DFT results

r2SCAN run on Al1 In1 P2 (P-4m2), platinum incorporated on the indium sublattice (remark: this charge state isn't settled) finished: Bader charge of the Pt atom (defect charge -1) = -0.28 e
HSE06 run on zirconium orthosilicate (I4_1/amd), defect pair of nitrogen incorporated on the oxygen sublattice and fluorine incorporated on the oxygen sublattice, charge -1, spin 1/2, about Cs symmetry, nucleus: Si with 4 O at 1.61 to 1.63 Å, 3.67 Å from the atom with the most spin, mean of 2 alike (remark: this charge is never the stable one; the isotropic part lacks core polarization) finished: principal ²⁹Si hyperfine value (smallest in size) = 0.03 MHz, principal ²⁹Si hyperfine value (middle in size) = 0.79 MHz, principal ²⁹Si hyperfine value (largest in size) = -1.40 MHz
r2SCAN+rVV10 run on vacancy-compensated Sc-doped Zn0.67Mg0.33O in the layered hexagonal phase, kept flat, with 8.33% Sc and 4.17% vacancies per cation site, stress-free, Zn26Mg16Sc4O48 SQS supercell, one configuration (remark: not checked against measurements) finished: lattice constant a = 3.454 Å, lattice constant c = 4.351 Å
HSE06 run on hydrogen interstitial close to the amorphous ZrO2/amorphous Al2O3 interface, 4.2 Å inside a-ZrO2 from interface 2, coordinated by 1 O (q = +1) or 2 Zr (q = -2) (remark: one site in one model; a metastable level; the H stays a proton, with its electrons on the stack's own atoms; this method missed its lab check) finished: transition level above valence band of amorphous ZrO2 (0/-1) = 2.55 eV, transition level below conduction band of amorphous ZrO2 (0/-1) = 2.51 eV, transition level above valence band of amorphous Al2O3 (0/-1) = 2.17 eV, transition level below conduction band of amorphous Al2O3 (0/-1) = 3.27 eV
r2SCAN ΔSCF on r2SCAN+rVV10 geometries run on fluorinated w-ZnO(10-10), 11.9 F nm⁻², surface F atom (bonded to Zn, and to Ga of the adsorbate; 0.3 Å below the adsorbate-free surface's top heavy atom) beside reacted GaMe3 (split into C2H6Ga (on F and O) and CH3 (on Zn)), adsorption density 0.75 nm⁻² (remark: its lab check passed, but had no case like this; the surface is metastable, as it has a lower form; other products may be lower) finished: core-level F 1s binding energy (from the vacuum level of the adsorbate-free surface, calibrated to one measured line) = 691.32 eV
HSE06-D3(BJ)//r2SCAN+rVV10 with a ωB97M-V cluster correction run on β-Si3N4(0001) with surface group densities of 6.0 nm⁻² for NH2 and 6.0 nm⁻² for NH, etch step (*N)2(*NH)Ti(NH2) + HF(g) → (*N)2(*NH)TiF + NH3(g) (HF replacing NH2; Ti in place of the reacting Si atom), lateral cell size: 1.50 nm² (remark: not checked against measurements; a proton is already shared or passed in the adsorbed state) finished: adsorption energy before reaction (negative if bound) = -0.95 eV
r2SCAN run on titanium (P6_3/mmc), unsupported 0.93-nm-thick nanosheet with (0001) faces, made, number of atomic layers N = 4 (remark: the relaxation wasn't fully converged; magnetic here, unlike the bulk, perhaps spuriously; functionals differ widely on its moments) finished: density of states at the Fermi level = 0.825 states/(eV atom)
DD-PBE0 on HSE06 geometries run on 4H-silicon carbide, defect pair of interstitial hydrogen and vanadium incorporated on the silicon sublattice, 4H polytype, charge +1, spin 1/2, on the quasi-cubic site of Si, about C1 symmetry, nucleus: V with 1 H at 1.85 Å, 4 C at 1.89 to 2.19 Å and 3 Si at 2.55 to 2.62 Å, part of the defect and with the most spin (remark: not checked against measurements) finished: quadrupole coupling eQVzz/h of ⁵¹V = -8.23 MHz
r2SCAN+rVV10//rev-vdW-DF2 run on the reaction MoO2(acac)2* → MoO2(CH3C(O)CHC(CH2)O)(acac)* + H* on Mo(321), acac: acetylacetonate (remark: this method puts whole depositions too far uphill) finished: reaction energy (each species adsorbed separately) = -1.71 eV
r2SCAN+rVV10 run on gallium antimonide, rhodium incorporated on the gallium sublattice finished: distance from the Rh atom to its nearest neighbour, Sb (charge 0) = 2.52 Å, displacement of the Rh atom from the lattice site (charge 0) = 0.21 Å, distance from the Rh atom to its nearest neighbour, Sb (charge -1) = 2.52 Å, displacement of the Rh atom from the lattice site (charge -1) = 0.15 Å
r2SCAN on HSE06 geometries run on HZO (Pc), defect pair of tungsten incorporated on the hafnium sublattice and strontium incorporated on the hafnium sublattice, polar orthorhombic phase, Hf and Zr in alternate (001) planes, charge +1, spin 1/2, about C1 symmetry, nucleus: Sr with 8 O at 2.31 to 3.04 Å, part of the defect, 2.32 Å from the atom with the most spin (remark: this charge is never the stable one) finished: quadrupole coupling eQVzz/h of ⁸⁷Sr = 29.6 MHz, net spin on the atom (in its Voronoi cell) = 0.021 electrons
HSE06 run on germanium, mercury at a substitutional site, at the measured lattice, charge -1, spin 1/2, about Cs symmetry, nucleus: Ge with 4 Ge at 2.44 to 2.45 Å, 3.94 Å from the atom with the most spin (remark: probably depends on the cell's size; sensitive to the k-mesh; the isotropic part lacks core polarization) finished: principal ⁷³Ge hyperfine value (smallest in size) = -3.04 MHz, principal ⁷³Ge hyperfine value (middle in size) = -3.11 MHz, principal ⁷³Ge hyperfine value (largest in size) = -7.88 MHz